HSE06 run on monoclinic HfO2 [P21/c], C on O's site next to La on Hf's site, charge -2, spin 1/2, on the O site with 4 Hf at a mean 2.20 Å, about C1 symmetry, nucleus: La with 6 O at 2.25 to 2.46 Å and 1 C at 2.37 Å, part of the defect, 2.37 Å from the atom with the most spin finished: local spin population from Voronoi analysis = 0.086 electrons, l = 0 projected spin population in the atom's PAW sphere = 0.008 electrons, local p-channel spin population (PAW-sphere projection) = 0.029 electrons, d-orbital spin population in the atom's PAW sphere = 0.041 electrons, f-orbital spin population in the atom's PAW sphere = 0.014 electrons
HSE06 run on 4H-SiC [P6_3mc, hexagonal], antisite carbon on the silicon sublattice adjacent to fluorine at the carbon position, 4H polytype, charge 0, spin 1/2, on the hexagonal site of Si and the quasi-cubic site of C, about Cs symmetry, nucleus: Si with 4 C at 1.88 to 1.90 Å, 2.64 Å from the atom with the most spin, mean of 2 alike finished: local spin population from Voronoi analysis = 0.035 electrons, l = 0 projected spin population in the atom's PAW sphere = 0.006 electrons, local p-channel spin population (PAW-sphere projection) = 0.007 electrons, d-orbital spin population in the atom's PAW sphere = 0.008 electrons